Task: estimate the r2SCAN result for the (001) surface of MnGa3Nb11WO36 in P1.
Answer: E$_{surf}$ 0.58 J/m2

Q: What does r2SCAN give for the (1 0 1) surface of titanium vanadium antimonide (TiVSb$_4$) in P2/m?
A: The E$_{surf}$ is 0.78 J/m2.